Computed values

## intermetallic VCr5Rh6 (Immm, No. 71)
r2SCAN meta-GGA results
nearest-neighbour V–Rh distance: 2.54 Å
nearest-neighbour Cr–Rh distance: 2.59 Å
Cr–Cr nearest-neighbor distance: 2.67 Å

## Cr2Mn5N2 (C2/m)
r2SCAN meta-GGA results
nearest-neighbour Mn–N distance: 1.92 Å
nearest-neighbour Cr–N distance: 1.93 Å